Simulation summary

At the rev-vdW-DF2 level, In2ZrCl6 (P-31m) shows a hole effective mass (harmonic mean over directions) of 0.605 m_0, an elastic constant C11 of 24.66 GPa, an elastic constant C12 of 21.24 GPa, an elastic constant C13 of 2.59 GPa and an elastic constant C33 of 16.27 GPa.
At the GGA-PBEsol level, MnCu4S5 (I-4) (+2% equibiaxial strain in (001)) shows a density of states within about 0.2 eV of the Fermi energy of 0.459 states/eV per atom, a spin polarisation in the vicinity of the Fermi level of 39.10 %, a highest spin moment of any atom of 1.630 μB, a ΔE vs. the undeformed cell of 3.398 meV per atom and an average in-plane stress (tensile positive) of 1.592 GPa.